Mg-doped CuAlO2 (10^17.5 cm⁻³) grown at 1100 °C with an anion share of 1 and a Cu share of 1 was studied in our DFT code (r2SCAN) (remark: in holes, at the solubility limit), where its doping limit in cm⁻³ (log10) equals 20.69.

Within HSE (25% exact exchange in Si, 33% in Ge) defect energies with mass action, Ge, doped with 10^19.63 cm⁻³ Ga, grown at 900 °C (remark: in holes, at the solubility limit) is found to have a doping limit in cm⁻³ (log10) of 20.72.

Within our DFT code (r2SCAN), B-doped 4H-SiC (N_B = 10^18.05 cm⁻³, T_growth = 1800 °C, anion share = 1) (remark: in holes, at the solubility limit) is found to have a doping limit in cm⁻³ (log10) of 18.54.

MoTe2:Zr (N_Zr = 10^19.8 cm⁻³, T_growth = 800 °C, anion share = 0.35) was studied in VASP (PBEsol) (remark: in holes, at the solubility limit), where its doping limit in cm⁻³ (log10) equals 19.06.

Within VASP (PBEsol with hybrid band edges), WS2, doped with 10^19.5 cm⁻³ Nb, grown at 700 °C with anion share 0.7 (remark: in holes, at the solubility limit) is found to have a doping limit in cm⁻³ (log10) of 19.49.

a 4H-SiC crystal grown in hydrogen (10^−1 bar, 2175 °C, anion share 1) with Al incorporated at 10^16.7 cm⁻³ was studied in VASP (PBEsol) (remark: hydrogen from H2 or its compound with the anion, whichever gives it the lower chemical potential; in holes, at the solubility limit), where its doping limit in cm⁻³ (log10) equals 20.68.

Within our DFT code (r2SCAN), AlSb–GaSb mixed crystal with 50% GaSb and Zn impurities at a density of 10^17.6 cm⁻³ (growth conditions: 500 °C, anion share 0.55) (remark: in holes, at the solubility limit) is found to have a doping limit in cm⁻³ (log10) of 20.42.

a crystal of GaSb with zinc doping of 10^20.37 per cm³, thermally annealed at 400 °C following 700 °C growth at anion share 0.8 under hydrogen at 10^−1 bar was studied in our DFT code (r2SCAN) (remark: in holes, at the solubility limit), where its doping limit in cm⁻³ (log10) equals 20.81.

SnSe:Na (N_Na = 10^19.6 cm⁻³, T_growth = 700 °C, anion share = 1) was studied in our DFT code (r2SCAN) (remark: in holes, at the solubility limit), where its doping limit in cm⁻³ (log10) equals 20.68.

Si–45% Ge alloy with zinc doping of 10^15.1 cm⁻³, grown at 700 °C under a hydrogen partial pressure of 10^−2 bar and post-annealed at 675 °C was studied in VASP (PBEsol with hybrid band edges) (remark: in holes, at the solubility limit), where its doping limit in cm⁻³ (log10) equals 16.54.

Within VASP (PBEsol with hybrid band edges), a crystal of BP with beryllium doping of 10^18.5 per cm³, thermally annealed at 575 °C following 900 °C growth at anion share 0.25 under hydrogen at 10^−3 bar (remark: in holes, at the solubility limit) is found to have a doping limit in cm⁻³ (log10) of 18.26.

Within our DFT code (r2SCAN), CuAlO2–CuGaO2 alloy (50% CuGaO2) doped with Mg to 10^20.7 cm⁻³, grown at 700 °C, anion share 0.6, copper share 1 and a hydrogen partial pressure of 10^−2 bar, with a post-growth anneal at 600 °C (remark: hydrogen from H2 or its compound with the anion, whichever gives it the lower chemical potential; in holes, at the solubility limit) is found to have a doping limit in cm⁻³ (log10) of 20.98.